formula & system & theory & remark & result \\
\hline
amorphous indium zinc oxide with an atomic In:Zn ratio of 1:2 & Zn atom (neighbours O at 1.89, 2.01, 2.02 and 2.03 Å; nearest metal Zn at 2.72 Å; 2.65 Å from the defect) at an O vacancy (charge +2; the missing O was bonded to 1 In and 3 Zn; nearest metals Zn at 1.9 Å, Zn at 2.3 Å, In at 2.3 Å, Zn at 2.6 Å and Zn at 2.9 Å) & LAK ΔSCF on r2SCAN geometries & not checked against measurements; a learned potential made the glass; without the cell's charged background, about 0.2 eV higher per unit of positive charge & Zn 2p core-level shift (CLS) from the mean Zn binding energy in the pristine film 0.14 eV \\
amorphous Ga-Zn oxide (Ga:Zn = 5:1) & O atom (bonded to 1 Ga and 2 Zn; 3.78 Å from the defect) at interstitial H (charge -1; as a hydroxyl; nearest metals Ga at 2.5 Å, Ga at 2.5 Å, Ga at 2.5 Å, Zn at 2.6 Å and Ga at 3.2 Å) & LAK on r2SCAN geometries & such values missed their lab check; a learned potential made the glass; metals trap two of the electrons & electric quadrupole coupling constant C_Q of the O-17 nucleus 4.92 MHz \\
clean (10-10) surface of wurtzite ZnO & C atom (in C5H7O2; bonded to O and 2 C; one of 2 alike) of reacted acetylacetone (enol) (split into C5H7O2 (on Zn) and H (on O)), 0.75 nm⁻² coverage & r2SCAN ΔSCF on r2SCAN+rVV10 geometries & other products may be lower; less sure, as electrons probably drifted into a level that the hole pulls down & C 1s core ionization energy (relative to the vacuum level of the surface with no adsorbate, calibrated using one experimental peak) 292.00 eV \\
reaction Al(Me-amd)(CH3)* → Al(Me-amd)* + CH3* on Al/Cu-terminated η2-CuAl(001) (axes b < c < a) & Me-amd: N,N'-dimethylacetamidinate & RPBE//rev-vdW-DF2 & - & activation energy (Ea) relative to the adsorbed reactant state 1.03 eV \\